Formula  Case  Functional  Remark  Result
NiAl(110) with 4.3 Cl per nm² on its terrace  etch step *NiCl + *Cl → NiCl2(g) (the Ni is an adatom, and takes Cl from the terrace), 0.92 nm² cell  transition-state theory on RPBE//r²SCAN+rVV10  not checked against measurements; its electronic state is in doubt; the products lie above the transition state  log10 of the rate constant of crossing the barrier in s⁻¹ (from the start of the path, 25 °C) 7.5; log10 of the rate constant of crossing the barrier in s⁻¹ (from the start of the path, 250 °C) 9.5; log10 of the rate constant of crossing the barrier in s⁻¹ (from the start of the path, 600 °C) 10.5
amorphous SiO₂ with 4.1 OH groups/nm²  C atom (in C3H7ClSi; bonded to 2 H, C and Si) of the adsorbed product of the step O-H* + O-Si(nPr)Cl2* → (O)2Si(nPr)Cl* + HCl (earlier: Si(nPr)Cl3 binds at O-H and loses Cl as HCl), adsorption density 0.69 nm⁻²  r²SCAN ΔSCF on r²SCAN+rVV10 geometries  its lab check passed, but had no case like this; one small patch, and a learned potential made the glass; the surface is metastable, as it has a lower form; the product may have lower forms  core-level C 1s binding energy (from the vacuum level of the adsorbate-free surface, calibrated to one measured line) 290.21 eV
amorphous indium gallium zinc oxide with an atomic ratio of In:Ga:Zn = 2:1:3  Ga atom (bonded to 4 O; 3.69 Å from the defect) at interstitial H (charge +1; as a hydroxyl; nearest metals Zn at 2.5 Å, Zn at 2.5 Å, In at 2.7 Å, Zn at 2.7 Å and In at 3.0 Å)  r2SCAN meta-GGA  such values missed their lab check; a learned potential made the glass  quadrupole coupling C_Q of ⁷¹Ga -13.1 MHz; field-gradient asymmetry η 0.60
wurtzite Al₀.₇₅Sc₀.₂₅N with Ca on 6.25% of the cation sites and compensating vacancies on 2.08% of the N sites  zero stress, single Al₃₃Sc₁₂Ca₃N₄₇ SQS, homogeneous polarization switching via the nonpolar h-BN-like phase  r²SCAN+rVV10  -  volume per cation site (at the transition state) 22.17 Å³; c/a ratio (at the transition state) 1.281; calculated band gap (at the transition state) 1.66 eV
non-crystalline InGaZnO₄ formed by cooling at 270 kelvin per picosecond  O atom (bonded to 1 In and 3 Zn; 2.70 Å from the defect) at an O vacancy holding one H (charge +1; as H on metal; the missing O was bonded to 2 In, 1 Ga and 1 Zn; nearest metals Ga at 1.8 Å, In at 2.2 Å, In at 2.3 Å, Zn at 2.4 Å and In at 3.6 Å)  r2SCAN meta-GGA  not checked against measurements; a learned potential made the glass; without the cell's charged background, about 0.2 eV higher per unit of positive charge; with the core hole its sign may differ  initial-state O 1s binding-energy shift (relative to its element's mean in the defect-free film) 0.79 eV; initial-state O 1s binding-energy shift (relative to the same atom without the defect) 0.52 eV
vitreous Si₂N₂O  reaction Si-N + H2O → Si-OH + H-N of one molecule with one Si-N bond, a single typical 1.75 Å bond between the attacked Si (bound to 4 N) and the leaving N (bound to 3 Si, angles to the bond 90° and 151°)  r²SCAN+rVV10  this method missed its lab check on reaction energies; a learned potential made the glass  reaction energy (from the free gas and the empty glass, negative if favourable) 0.77 eV
amorphous hydrogenated silicon with 10 at.% hydrogen content (simulated as H₁₂Si₁₀₈)  reaction Si-H + H2 → Si-H + H2 of one molecule with one Si-H bond, one typical site, bond length 1.5 Å, first shell of attacked Si: H 1.50 Å, Si 2.38 Å, Si 2.39 Å, Si 2.41 Å, first shell of leaving H: 1 Si  r²SCAN+rVV10  barely checked against measurements; a learned potential made the glass; other bonds change too; probably about 0.2 eV too low, to judge by coupled cluster on molecules  activation barrier (from the molecule's lowest state beside the bond) 2.33 eV
gaseous SnCl2(OH2)  name: aquadichlorotin  ωB97X-D3(BJ)  -  Sn-Cl distance (center to ligand) 2.399 Å; Sn-O distance 2.400 Å; Cl-Sn-Cl angle 97 degrees; Cl-Sn-O angle 81 degrees